DFT results

Crystal; Symmetry; Theory; Result
In1 P1 Pd5; P4/mmm, no. 123; r2SCAN; "nearest neighbours (Pd–P) 2.42 Å; nearest neighbours (Pd–In) 2.79 Å"
K3 O6 Tl1 Y2; C2/m, no. 12; HSE06; computed band gap 3.44 eV
Co2 Si2 Th1; I4/mmm, no. 139; r2SCAN; "elastic constant (C11) 276 GPa; elastic constant (C12) 90.0 GPa; elastic constant (C13) 110 GPa; elastic constant (C33) 242 GPa; elastic constant (C44) 106 GPa; elastic constant (C66) 93.6 GPa"
NiRhIn2; P4/mmm; r2SCAN; "permittivity at 633 nm (ε1) -1.3; permittivity at 633 nm (ε2) 11"
AsTe3; Cmmm; r²SCAN+rVV10; volume 28.5 Å³/atom
Ba1 Ca1 La1 O6 Sb1; P-1, no. 2; r2SCAN; "elastic constant (C45) -6.3 GPa; elastic constant (C46) -4.8 GPa; elastic constant (C56) 9.3 GPa"
C₇H₁₀OS₄Si; P-1, no. 2; HSE06; "computed least direct gap 3.88 eV; computed band gap with spin-orbit coupling 3.77 eV"
Cs1 F6 Na1 Pt1; P312, no. 149; r²SCAN+SOC; "valence split off energy 0.69 eV; valence spin splitting 17 meV; conduction spin splitting 18 meV"
Mo1 Nb4 Ti4; I4/mmm, no. 139; r2SCAN; "colour CIELAB (L*) 80; colour CIELAB (a*) 1; colour CIELAB (b*) 2; colour CIELAB (C*) 2"
Ir1 La2 O2 P2 Rh1; P-4m2, no. 115; r2SCAN; "mean Bader charge (La) 2.00 e; mean Bader charge (Rh) -0.17 e; mean Bader charge (Ir) -0.45 e; mean Bader charge (P) -0.35 e; mean Bader charge (O) -1.34 e"
Co1 Sc1 V1; Imma, no. 74; r2SCAN; "states at the Fermi level per eV per atom of its element (Sc 3d) 0.49; states at the Fermi level per eV per atom of its element (V 3d) 1.06; states at the Fermi level per eV per atom of its element (Co 3d) 0.49"
Cu1 Mn1 S2; Pmma, no. 51; r2SCAN; "permittivity at 633 nm (ε1) 2.6; permittivity at 633 nm (ε2) 5.8"
Ag1 Mg2 Pd1; Fm-3m, no. 225; r2SCAN; states at the Fermi level 0.32 per eV per atom
Pt2 Sn3 Sr3; Cmcm, no. 63; r2SCAN; "interband ε2 (0.5 eV) 46; interband ε2 (0.75 eV) 25; interband ε2 (1 eV) 21; interband ε2 (1.25 eV) 15; interband ε2 (1.5 eV) 14; interband ε2 (2 eV) 13"
Cu1 O8 P2 Sn1; P2₁/m, no. 11; r²SCAN+U; net magnetic moment 0.00 μB/atom
Gd1 I6 Y1; C2, no. 5; r²SCAN+rVV10; Curie Weiss temperature -0.47 K